Computed values

transition-state theory on r2SCAN+rVV10 predicts that the reaction Hf(OiPr)4 → C12H27HfO4* + H* (by C-H scission, on the surface's metal atoms; Hf(OiPr)4 = tetraisopropoxohafnium) on bare TiN(100) (1.78 nm² cell, gas at 10 Pa) (remark: this method missed its lab check on sticking probabilities; assumes that the H is carried off) has a log10 of net reaction events per site per second at 150 °C, disregarding competing reactions of -7.5, a log10 of net reaction events per site per second at 250 °C, disregarding competing reactions of -3.7, a log10 of net reaction events per site per second at 350 °C, disregarding competing reactions of -1.1 and a log10 of net reaction events per site per second at 450 °C, disregarding competing reactions of 0.8.
transition-state theory on r2SCAN+rVV10 predicts that the reaction HfCp2Cl2 → Hf(C5H5)2Cl* + Cl* (HfCp2Cl2 = dichlorobis(cyclopentadienyl)hafnium) at a full inhibitor layer of bis(dimethylamino)dimethylsilane (bound by SiMe2(NMe2)2 → SiC6H17N2* + ½ H2; 1.9 per nm²), less one molecule per cell, on clean Ru(0001) (cell footprint 1.57 nm², gas pressure set to 10 Pa) (remark: not checked against measurements; from a constrained structure, not a true saddle; the product can fall back, so it assumes a further step that takes 1 s; with estimated vibrations) has a log10 of net reaction events per site per second at 150 °C, disregarding competing reactions of -0.3, a log10 of net reaction events per site per second at 250 °C, disregarding competing reactions of -2.7 and a log10 of net reaction events per site per second at 350 °C, disregarding competing reactions of -4.6.
transition-state theory on optB88-vdW//r2SCAN+rVV10 gives the reaction O-H* + Ru(EtCp)2 → O-Ru(EtCp)* + EtCpH (Ru(EtCp)2 = bis(ethylcyclopentadienyl)ruthenium) at a full inhibitor layer of 3-hexyne (bound by hexyne + H* → C6H11*; 2.7 per nm²) on amorphous TiO2 with 4.1 OH per nm² (1.46 nm² cell, gas at 10 Pa) (remark: not checked against measurements; an unconfirmed saddle; one patch of a glass that a learned potential made; the separated products may be too high; with estimated vibrations) a log10 of net reaction events per site per second at 150 °C, disregarding competing reactions of -29.4, a log10 of net reaction events per site per second at 250 °C, disregarding competing reactions of -24.1 and a log10 of net reaction events per site per second at 350 °C, disregarding competing reactions of -20.5.
transition-state theory on optB88-vdW//r2SCAN+rVV10 predicts that the reaction SiMe3(NEt2) → SiMe3* + NEt2* (SiMe3(NEt2) = (diethylamino)trimethylsilane) on bare Mo(110) (1.12 nm² cell, gas at 10 Pa) (remark: r2SCAN+rVV10 missed its lab check on sticking probabilities; crowded by its periodic images; with estimated vibrations) has a log10 of net reaction events per site per second at 150 °C, disregarding competing reactions of 0.3, a log10 of net reaction events per site per second at 250 °C, disregarding competing reactions of -0.5, a log10 of net reaction events per site per second at 350 °C, disregarding competing reactions of -1.0 and a log10 of net reaction events per site per second at 450 °C, disregarding competing reactions of -1.4.
transition-state theory on optB88-vdW//r2SCAN+rVV10 predicts that the reaction Ru(EtCp)2 → Ru(EtCp)* + EtCp* (Ru(EtCp)2 = bis(ethylcyclopentadienyl)ruthenium) at a full inhibitor layer of butanal (bound by butanal → C4H7O* + ½ H2; 6.1 per nm²), less one molecule per cell, on bare Co(0001) (1.47 nm² cell, gas at 10 Pa) (remark: not checked against measurements; from a constrained structure, not a true saddle; the final products' energy is unknown; the inhibitors move aside, over an unknown barrier; the reference layer relaxed to a lower form; with estimated vibrations) has a log10 of net reaction events per site per second at 150 °C, disregarding competing reactions of -79.7, a log10 of net reaction events per site per second at 250 °C, disregarding competing reactions of -64.7 and a log10 of net reaction events per site per second at 350 °C, disregarding competing reactions of -54.5.
transition-state theory on ωB97M-V//r2SCAN+rVV10 predicts that the reaction N-[C4H8O]* + HfCp(NMe2)3 → N-Hf(C5H5)(NMe2)2* + [C4H8O]NMe2* (HfCp(NMe2)3 = (cyclopentadienyl)tris(dimethylamido)hafnium) at a full inhibitor layer of butanal (bound by butanal → C4H8O*; 0.9 per nm²) on amorphous Si3N4, surface groups: 4.3 NH2/nm² + 4.3 NH/nm² (cell footprint 1.16 nm², gas pressure set to 10 Pa) (remark: not checked against measurements; a structure isn't fully relaxed; from a constrained structure, not a true saddle; its edge-sharing tetrahedra may be unusually reactive; one patch of a glass that a learned potential made; the final products' energy is unknown; the slab has a lower form; with estimated vibrations) has a log10 of net reaction events per site per second at 150 °C, disregarding competing reactions of -59.0, a log10 of net reaction events per site per second at 250 °C, disregarding competing reactions of -48.3 and a log10 of net reaction events per site per second at 350 °C, disregarding competing reactions of -41.2.
transition-state theory on r2SCAN+rVV10 predicts that the reaction O-H* + Hf(NMe2)4 → O-Hf(NMe2)3* + HNMe2 (Hf(NMe2)4 = tetrakis(dimethylamido)hafnium) at a full inhibitor layer of hexanethiol (bound by HexSH + OH* → C6H13S* + H2O; 4.2 per nm²), less one molecule per cell, on amorphous HfO2 with 6.7 OH/nm² (cell footprint 1.19 nm², gas pressure set to 10 Pa) (remark: not checked against measurements; an unconfirmed saddle; one patch of a glass that a learned potential made; the separated products may be too high; with estimated vibrations) has a log10 of net reaction events per site per second at 150 °C, disregarding competing reactions of -13.3, a log10 of net reaction events per site per second at 250 °C, disregarding competing reactions of -12.2 and a log10 of net reaction events per site per second at 350 °C, disregarding competing reactions of -11.4.
transition-state theory on rev-vdW-DF2//r2SCAN+rVV10 gives the reaction Mo(CO)6 → Mo(CO)5* + CO on dimerized Si(100)-(2×1) slab bearing one OH per dimer along one side of the row and one H per dimer along the other (cell footprint 1.18 nm², gas pressure set to 10 Pa) (remark: this method missed its lab check on sticking probabilities) a log10 of net reaction events per site per second at 150 °C, disregarding competing reactions of -11.6, a log10 of net reaction events per site per second at 250 °C, disregarding competing reactions of -9.4, a log10 of net reaction events per site per second at 350 °C, disregarding competing reactions of -7.9 and a log10 of net reaction events per site per second at 450 °C, disregarding competing reactions of -6.8.
transition-state theory on r2SCAN+rVV10 predicts that the reaction [C5H7O2]* + Ru(tmm)(CO)3 → [C5H7O2]Ru(tmm)(CO)2* + CO (Ru(tmm)(CO)3 = tricarbonyl(trimethylenemethane)ruthenium) at a full inhibitor layer of acetylacetone (enol) (bound by Hacac → C5H7O2* + H*; 2.6 per nm²) on bare C54-TiSi2(001) (1.57 nm² cell, gas at 10 Pa) (remark: not checked against measurements; a higher saddle may lie on the way; from a constrained structure, not a true saddle; the slab has a lower form; with estimated vibrations) has a log10 of net reaction events per site per second at 150 °C, disregarding competing reactions of -28.2, a log10 of net reaction events per site per second at 250 °C, disregarding competing reactions of -23.2 and a log10 of net reaction events per site per second at 350 °C, disregarding competing reactions of -19.8.
transition-state theory on r2SCAN+rVV10 gives the reaction Ru(dmbd)(CO)3 → Ru(dmbd)(CO)2* + CO (Ru(dmbd)(CO)3 = tricarbonyl(2,3-dimethylbutadiene)ruthenium) at a full inhibitor layer of trimethoxy(propyl)silane (bound by Si(nPr)(OMe)3 + H* → SiC5H13O2* + CH4O; 2.8 per nm²), less one molecule per cell, on amorphous SiO2 with 4.1 OH per nm² (1.45 nm² cell, gas at 10 Pa) (remark: not checked against measurements; a spectator ligand has slipped on or left its metal; from a constrained structure, not a true saddle; one patch of a glass that a learned potential made; the products lie above the transition state; the separated products may be too high; the slab has a lower form; with estimated vibrations) a log10 of net reaction events per site per second at 150 °C, disregarding competing reactions of -23.7, a log10 of net reaction events per site per second at 250 °C, disregarding competing reactions of -19.4 and a log10 of net reaction events per site per second at 350 °C, disregarding competing reactions of -16.4.
transition-state theory on rev-vdW-DF2//r2SCAN+rVV10 predicts that the reaction [C6H5N]H* + Hf(MeCp)2Me(OMe) → [C6H5N]Hf(MeCp)2(OMe)* + CH4 (Hf(MeCp)2Me(OMe) = methoxo(methyl)bis(methylcyclopentadienyl)hafnium) at a full inhibitor layer of aniline (bound by aniline → C6H6N* + ½ H2; 2.0 per nm²) on bare W(110) (1.48 nm² cell, gas at 10 Pa) (remark: not checked against measurements; a spectator ligand has slipped on or left its metal; with estimated vibrations) has a log10 of net reaction events per site per second at 150 °C, disregarding competing reactions of -7.6, a log10 of net reaction events per site per second at 250 °C, disregarding competing reactions of -7.0 and a log10 of net reaction events per site per second at 350 °C, disregarding competing reactions of -6.5.
transition-state theory on HSE06-D3(BJ)//r2SCAN+rVV10 gives the reaction O-H* + Ru(EtCp)2 → O-Ru(EtCp)* + EtCpH (Ru(EtCp)2 = bis(ethylcyclopentadienyl)ruthenium) at a full inhibitor layer of butylphosphonic acid (bound by BuPO3H2 + OH* → PC4H10O3* + H2O; 1.4 per nm²) on W native oxide, modeled as a-WO3 with 4.1 OH/nm² (cell footprint 1.46 nm², gas pressure set to 10 Pa) (remark: not checked against measurements; an upper limit; assumes that the by-product leaves freely; from a constrained structure, not a true saddle; its electronic state is in doubt; one patch of a glass that a learned potential made; the final products' energy is unknown; with estimated vibrations) a log10 of net reaction events per site per second at 150 °C, disregarding competing reactions of -7.8, a log10 of net reaction events per site per second at 250 °C, disregarding competing reactions of -6.6 and a log10 of net reaction events per site per second at 350 °C, disregarding competing reactions of -5.8.
transition-state theory on rev-vdW-DF2//r2SCAN+rVV10 gives the reaction [C6H3N3]H* + RuO4 → [C6H3N3]ORuO2(OH)* at a full inhibitor layer of benzotriazole (bound by benzotriazole → C6H4N3* + ½ H2; 4.7 per nm²) on clean Cu(111) (cell footprint 1.48 nm², gas pressure set to 10 Pa) (remark: not checked against measurements; from a constrained structure, not a true saddle; the adsorbed precursor is ionized, so this holds only at about one per cell; with estimated vibrations) a log10 of net reaction events per site per second at 150 °C, disregarding competing reactions of -1.6, a log10 of net reaction events per site per second at 250 °C, disregarding competing reactions of -1.1 and a log10 of net reaction events per site per second at 350 °C, disregarding competing reactions of -1.0.
transition-state theory on optB88-vdW//r2SCAN+rVV10 gives the reaction O-H* + Hf(NMe2)4 → O-Hf(NMe2)3* + HNMe2 (Hf(NMe2)4 = tetrakis(dimethylamido)hafnium) on OH-terminated wurtzite ZnO(0001) with a bridging hydroxyl density of 5.6 nm⁻² (cell footprint 1.08 nm², gas pressure set to 10 Pa) (remark: r2SCAN+rVV10 missed its lab check on sticking probabilities; crowded by its periodic images; includes a rearrangement of the surface; the polar slab has an unscreened field) a log10 of net reaction events per site per second at 150 °C, disregarding competing reactions of 4.1, a log10 of net reaction events per site per second at 250 °C, disregarding competing reactions of 4.1, a log10 of net reaction events per site per second at 350 °C, disregarding competing reactions of 4.0 and a log10 of net reaction events per site per second at 450 °C, disregarding competing reactions of 4.0.
transition-state theory on optB88-vdW//r2SCAN+rVV10 predicts that the reaction O-[C3H9Si]* + Hf(NMe2)4 → O-Hf(NMe2)3* + [C3H9Si]NMe2 (Hf(NMe2)4 = tetrakis(dimethylamido)hafnium) at a full inhibitor layer of (dimethylamino)trimethylsilane (bound by SiMe3(NMe2) + H* → SiC3H9* + C2H7N; 2.7 per nm²) on amorphous MoO3 with an OH density of 4.1 nm⁻², as a model of native Mo oxide (cell footprint 1.46 nm², gas pressure set to 10 Pa) (remark: not checked against measurements; a structure isn't fully relaxed; from a constrained structure, not a true saddle; its electronic state is in doubt; one patch of a glass that a learned potential made; with estimated vibrations) has a log10 of net reaction events per site per second at 150 °C, disregarding competing reactions of -19.2, a log10 of net reaction events per site per second at 250 °C, disregarding competing reactions of -16.2 and a log10 of net reaction events per site per second at 350 °C, disregarding competing reactions of -14.1.
transition-state theory on r2SCAN+rVV10 predicts that the reaction O-H* + Ru(tmm)(CO)3 → O-Ru(CO)3(tmm·H)* (Ru(tmm)(CO)3 = tricarbonyl(trimethylenemethane)ruthenium) on wurtzite CoO(0001) with 5.7 bridging OH per nm² (a model of cobalt's native oxide) (1.40 nm² cell, gas at 10 Pa) (remark: this method missed its lab check on sticking probabilities; the product can fall back, so it assumes a further step that takes 1 s; the saddle may be that of another motion; with estimated vibrations) has a log10 of net reaction events per site per second at 150 °C, disregarding competing reactions of -7.3, a log10 of net reaction events per site per second at 250 °C, disregarding competing reactions of -8.6, a log10 of net reaction events per site per second at 350 °C, disregarding competing reactions of -9.4 and a log10 of net reaction events per site per second at 450 °C, disregarding competing reactions of -10.0.